Simulation summary

PBEsol on HSE06 geometries gives a N–Ti defect pair (Nᵢ–Ti_{Hf}) in monoclinic HfO₂ (charge +2, spin 1/2, about C1 symmetry) a net spin on all the Hf atoms of 0.03 electrons, a net spin on all the N atoms of 0.61 electrons, a net spin on all the O atoms of 0.35 electrons and a net spin on all the Ti atoms of 0.01 electrons.